bare amorphous Al2O3, etch step *AlF2 + HF(g) → *AlF2-F + H (on 1 O), where F is shared with Al (HF splitting its H-F bond; once the site has reacted with 2 HF), at a site with one Al that starts bonded to F at 1.67, F at 1.75, O at 1.87, O at 1.89 and O at 1.94 Å, 1.11 nm² cell | HSE06-D3(BJ)//r2SCAN+rVV10 (remark: not checked against measurements; one patch of a glass that a learned potential made; other bonds change too) | energy of the same dissociation relative to the separated reactants, product in its lowest-energy structure found even if bonded otherwise than in the equation: -1.41 eV
uncovered In0.5Ga0.5As (110) crystal face, etch step *AsH + HF(g) → F (on 1 Ga) + *AsH-H (HF splitting its H-F bond; once the site has reacted with 1 HF), A_cell = 1.46 nm² | HSE06-D3(BJ)//r2SCAN+rVV10 (remark: not checked against measurements; other bonds change too; the alloy is an ordered stand-in) | energy of the same dissociation relative to the separated reactants, product in its lowest-energy structure found even if bonded otherwise than in the equation: -0.42 eV
bare β-Ga2O3(010), etch step *GaF + HF(g) → *GaF-F + H (on 1 O), where F is shared with Ga (HF splitting its H-F bond; once the site has reacted with 1 HF), 1.37 nm² cell | rev-vdW-DF2//r2SCAN+rVV10 (remark: not checked against measurements; other bonds change too; the surface is metastable, as it has a lower form) | energy of the same dissociation relative to the separated reactants, product in its lowest-energy structure found even if bonded otherwise than in the equation: -1.57 eV